Calculated properties

r²SCAN+rVV10 run on bare MgO (100) substrate, surface O atom (bonded to 5 Mg, and to Si of the adsorbate; 0.2 Å above the adsorbate-free surface's top heavy atom) beside intact adsorbed SiF4, surface coverage 0.71 nm⁻² finished: distance from O to its nearest bonded Mg neighbour = 2.24 Å, longest O–Mg bond = 2.31 Å, surface–adsorbate O–Si bond length = 1.64 Å